First-principles data

- Hf1 S4 Sn1 (space group Pmc21, orthorhombic), two-dimensional (2D) nanosheet, 2 layers: vdW-DF-cx CBM depth below vacuum 6.20 eV
- F14 In2 Lu1 Sc3 (space group Imm2, orthorhombic): SevenNet-0 (machine-learned potential) transverse sound velocity vt of the polycrystalline aggregate 2.760 km s⁻¹, elastic-constant Debye temperature TD 368.9 K
- Au1 In4 Ni1 (space group P4/mmm, tetragonal), neutral Ni vacancy, 24-atom cell, from the pure elements: HSE06 (remark: doubtful: it includes the strain energy of another functional's geometry) formation energy E_f 1.13 eV
- Ga3AlN2As2 (space group Cm): r2SCAN closest atom–atom distance 1.958 Å
- Fe5 Ga1 (space group Cmmm, orthorhombic), (100)-oriented surface, 7.8 Å film: HSE06 (remark: doubtful: it includes the strain energy of another functional's geometry) E_surf 1.98 J/m²
- Au1 Ni1 Pd2 (space group R-3m, rhombohedral), (10-10)-oriented surface, 5.6 Å film: HISS (remark: doubtful: it includes the strain energy of another functional's geometry) E_surf 1.48 J/m²
- Se3 Te1 Zr2, neutral Zr vacancy (next to 5 Se and 1 Te) in a sheet, 24-atom cell: r2SCAN calculated largest energy gap near the Fermi level 1.221 eV, calculated HOMO-LUMO gap 1.221 eV
- Ca1 N6 Zr5 (space group C2/m, monoclinic), (010)-oriented surface, 4.9 Å film: r2SCAN average nearest-neighbor distance 2.232 Å, geometric slab thickness excluding atomic radii 3.220 Å, closest atom–atom distance 2.212 Å
- Co3 Cu1 Sn6 (space group P3m1, trigonal): r2SCAN formation enthalpy 0.07 eV per atom
- C1 Te2 Y4 (space group C2/m, monoclinic): MS-PBEl (remark: doubtful: the average over energy may be far from the value at the Fermi level itself, and can even change the other way) density of states N(E) averaged over approximately EF ± 0.2 eV 0.576 states/eV per atom
- In1 Pd3 Sn2 (space group Cmcm, orthorhombic): PBEsol volume per atom 19.8 A^3/atom
- AgInP2Se6 (space group P-31c), sheet, 2 layers: r2SCAN+D3(BJ) hole effective mass (harmonic mean over directions) 0.599 m₀